DFT results

At the r²SCAN level, La3CoGa5 (P-62m, #189) shows a mean Bader charge (La) of 1.29 e, a mean Bader charge (Co) of -0.65 e and a mean Bader charge (Ga) of -0.65 e.
According to r2SCAN+rVV10, Tl2Cu2Hf3Se8 (C2/m, #12) has a mean Bader charge (Tl) of 0.62 e, a mean Bader charge (Cu) of 0.31 e, a mean Bader charge (Hf) of 2.07 e and a mean Bader charge (Se) of -1.01 e.
According to r²SCAN, FePd6Sn (P4/mmm) has a mean Bader charge (Fe) of 0.86 e, a mean Bader charge (Pd) of -0.29 e and a mean Bader charge (Sn) of 0.87 e.
According to r²SCAN, ScMn2BC (Cmcm) has a mean Bader charge (Sc) of 1.72 e, a mean Bader charge (Mn) of 0.46 e, a mean Bader charge (B) of -1.03 e and a mean Bader charge (C) of -1.61 e.
At the r²SCAN level, K6BrF5 (C2/m) shows a mean Bader charge (K) of 0.86 e, a mean Bader charge (Br) of -0.79 e and a mean Bader charge (F) of -0.88 e.
According to r²SCAN, TlPd2S3 (P-3m1, #164) has a mean Bader charge (Tl) of 0.63 e, a mean Bader charge (Pd) of 0.39 e and a mean Bader charge (S) of -0.47 e.
At the r²SCAN level, Eu3VO5(OH)3 (P21/m) shows a mean Bader charge (Eu) of 2.01 e, a mean Bader charge (V) of 2.29 e, a mean Bader charge (O) of -1.25 e and a mean Bader charge (H) of 0.56 e.
At the r²SCAN level, Zr4InAlN2 (P-6m2) shows a mean Bader charge (Zr) of 1.47 e, a mean Bader charge (In) of -0.96 e, a mean Bader charge (Al) of -0.97 e and a mean Bader charge (N) of -1.96 e.
According to r2SCAN+U, LiV2(PO4)3 (P21/c) has a mean Bader charge (Li) of 0.91 e, a mean Bader charge (V) of 2.35 e, a mean Bader charge (P) of 3.91 e and a mean Bader charge (O) of -1.44 e.
At the r2SCAN+U+rVV10 level, K2LiTiBr6 (P21/c, #14) shows a mean Bader charge (K) of 0.85 e, a mean Bader charge (Li) of 0.92 e, a mean Bader charge (Ti) of 1.82 e and a mean Bader charge (Br) of -0.74 e.
According to r²SCAN, Zr2MnAl (P4/mmm, #123) has a mean Bader charge (Zr) of 0.78 e, a mean Bader charge (Mn) of -0.68 e and a mean Bader charge (Al) of -0.88 e.
According to r2SCAN+rVV10, Ta5NbTe12 (C2/m, #12) has a mean Bader charge (Ta) of 1.32 e, a mean Bader charge (Nb) of 1.21 e and a mean Bader charge (Te) of -0.65 e.